formula; symmetry; case; theory; remark; result
4H-carborundum; P6_3mc, hexagonal; H-Cl pair (H_i–Cl_C), at a cubic (k) C lattice site, total spin moment 0 μB in the +2 charge state and 1 μB in the +1 charge state; DD-r2SCAN; "from an extrapolated curve; such barriers missed their lab check, and real ones can be far lower"; classical hole trapping barrier from configuration-coordinate potential energy curves, defect charge +1 before capture 1.32 eV
iridium; Fm-3m, cubic; randomly distributed Ar_Ir substitutional defects, defect-to-lattice-site ratio 5.8:100, frozen ions, orientationally averaged; LDA + Kubo-Greenwood on PBEsol geometries; -; "ρ_0 29.0 μΩ cm; ρ_res/c (c = defect concentration) 5.0 μΩ cm per % of sites"
α-cristobalite SiO2(101) with 4.9 Q³ silanols/nm²; -; "Si atom (in C4H11O2Si; bonded to H and 2 O, and to O of the surface) of the adsorbed product of the step O-Si(OEt)3* → O-SiH(OEt)2* + MeCH=O (earlier: Si(OEt)4 binds at O-H and loses OEt as EtOH), θ = 0.61 nm⁻²"; r2SCAN ΔSCF on r2SCAN+rVV10 geometries; "its lab check passed, but had no case like this; the product may have lower forms"; "Si 2p3/2 BE (vs. E_vac of the adsorbate-free surface, one-point calibration to experiment) 108.23 eV; Si 2p3/2 binding energy shift relative to the substrate peak -0.42 eV; initial-state component of the Si 2p3/2 binding energy shift with respect to the substrate line -0.41 eV; Si 2p3/2 XPS shift due to final-state effects, measured from the substrate's own peak -0.01 eV"
Ge(111), with one H on each top Ge atom, after replacing 4.8 H per nm² by Br; -; reaction H(surface) + 1/2 Br2(g) → Br(surface) + 1/2 H2(g), 1.25 nm² cell; r2SCAN+rVV10; this method missed its lab check on metals; ΔE_r averaged over coverage from 0 to this value -1.38 eV